ordered AgCl0.75Br0.25 (I-42m), ε_[001] = -1.5%, uniaxial | DFT-r2SCAN | strain energy: 0.020 meV/atom | uniaxial stress (tension positive): -0.015 GPa
MgSc3O (Pm-3m), +3% shear strain between [110] and [001] | optB88-vdW | near-Fermi-level density of states (DOS, window half-width ≈ 0.2 eV): 0.558 states/eV per atom | strain energy: 3.639 meV/atom | τ: 2.103 GPa
Hf4ZnGaC2 (P-6m2) | DFT-HSE06 | computed E_gap: 0.00 eV
ordered CdS0.6Te0.4 (I-4m2) | DFT-HSE06 | V/N: 29.1 Å^3/atom